DFT results

[RPBE//rev-vdW-DF2] the reaction Rh(C2H4)2Cp(g) + 5 (CH3)2NNH2(g) → Rh(s) + 5 CH3NCH2(g) + 2 C2H4(g) + 5 HCN(g) + 15/2 H2(g) (remark: this method missed its lab check, putting depositions too far uphill): ΔE_rxn (electronic) = 6.53 eV, Gibbs free energy change at 200 °C for gaseous reactants and products each at 1 bar = -5.33 eV, Gibbs free energy change at 300 °C for gaseous reactants and products each at 1 bar = -7.31 eV, Gibbs free energy change at 400 °C for gaseous reactants and products each at 1 bar = -9.31 eV
[optB88-vdW//rev-vdW-DF2] reaction Ir(MeCp)(chd)(g) + 41/3 O2(g) → Ir(s) + 12 CO2(g) + 25/6 H2(g) + 10/3 H2O(g), chd: 1,3-cyclohexadiene (remark: this method missed its lab check, putting depositions too far uphill): ΔE_rxn (electronic) = -56.31 eV, Gibbs free energy change at 200 °C for gaseous reactants and products each at 1 bar = -59.36 eV, Gibbs free energy change at 300 °C for gaseous reactants and products each at 1 bar = -59.91 eV, Gibbs free energy change at 400 °C for gaseous reactants and products each at 1 bar = -60.49 eV